ZnCdGe₂P₄ [I4̄], In incorporated on the Cd sublattice (In_Cd), on 1 of 4 sublattice sites by RPBE (remark: doubtful: it includes the strain energy of another functional's geometry) → substitution energy E_sub 0.66 eV
WMo₃S₅Se₃ [Cm], Re incorporated on the Mo sublattice (Re_Mo) (site 1 of 3), on 1 of 6 sublattice sites by PBE+D3(BJ) → substitution energy E_sub 1.72 eV
Al6P2AsSb3 [Pmm2], Ru substituting for Al (site 5 of 6), 1 in 24 by PBE (remark: doubtful: it includes the strain energy of another functional's geometry) → substitution energy E_sub 2.29 eV
HgZn₂SeTe₂ [Cm], Ag incorporated on the Hg sublattice (Ag_Hg), ε_biaxial = +4.5%, strain plane (101̄0) in the ordered-cell basis, doping level 1/4 by PET-OMat-S (machine-learned potential) → substitution energy E_sub 0.35 eV
Ge₃Si₂C [P3m1], Bi incorporated on the Ge sublattice (Bi_Ge) (next to 3 Ge and 1 Si), on 1 of 12 sublattice sites by PET-OMAD-S (machine-learned potential) → substitution energy E_sub 1.70 eV
Na₃Sn [I4/mmm], Pb incorporated on the Sn sublattice (Pb_Sn), on 1 of 8 sublattice sites by PET-OMat-S (machine-learned potential) → substitution energy E_sub 0.03 eV
B3N2P [P3m1], S substituting for N (site 2 of 2), 1 in 8 by r2SCAN (remark: doubtful) → substitution energy E_sub 3.62 eV
gallium phosphide [P3m1], Ge incorporated on the Ga sublattice (Ge_Ga), on 1 of 18 sublattice sites by PBEsol (remark: doubtful) → substitution energy E_sub 1.43 eV
orthorhombic platinum silicide, Zn incorporated on the Pt sublattice (Zn_Pt), on 1 of 16 sublattice sites by SCAN (remark: doubtful: it includes the strain energy of another functional's geometry) → substitution energy E_sub 2.55 eV
beta-cesium chloride, Rb incorporated on the Cs sublattice (Rb_Cs), on 1 of 16 sublattice sites by PBEsol → substitution energy E_sub 0.10 eV
ilmenite-type lithium metaarsenate [R3̄], Bi incorporated on the As sublattice (Bi_As), on 1 of 8 sublattice sites by LDA (remark: doubtful) → substitution energy E_sub 2.72 eV
2H-Si₀.₅Ge₀.₅, In incorporated on the Si sublattice (In_Si), on 1 of 18 sublattice sites by r2SCAN (remark: doubtful: it includes the strain energy of another functional's geometry) → substitution energy E_sub 0.77 eV
Cd₆S₅Se [P3m1], In incorporated on the Cd sublattice (In_Cd) (site 3 of 6), on 1 of 18 sublattice sites by SevenNet-l3i5 (machine-learned potential) → substitution energy E_sub 0.00 eV
W₂MoN₃ [P6̄m2], Sb incorporated on the W sublattice (Sb_W), on 1 of 8 sublattice sites by r2SCAN → substitution energy E_sub -0.10 eV
rock-salt titanium carbide, Hf incorporated on the Ti sublattice (Hf_Ti), on 1 of 16 sublattice sites by r2SCAN → substitution energy E_sub 0.14 eV
Ga3PAsSb [P3m1], Te substituting for Sb, 1 in 4 by PET-MAD-S 1.6 (machine-learned potential) → substitution energy E_sub -0.15 eV